compound; space group; case; theory; result
C3KN3O4; C2/m, No. 12; -; the study of doping limits (r2SCAN, against HSE06's band edges); "E_C − E_F at the n-type doping limit 2.55 eV; p-type dopability limit above the valence band edge 1.04 eV"
Ba4Rh; Cmce, No. 64; -; r²SCAN; formation enthalpy -0.2 eV/atom
HfZr4N4; I4/m; -; PBEsol; formation enthalpy -1.8 eV/atom
Hf3O12Sc4; P-1, No. 2; Ni interstitial defect; the study of a defect (r2SCAN, against HSE06's band edges); "defect formation enthalpy at mid-gap E_F under the growth conditions most favourable to the defect 1.69 eV; interstitial E_f at E_F = E_g/2 (elemental chemical potential) 1.69 eV"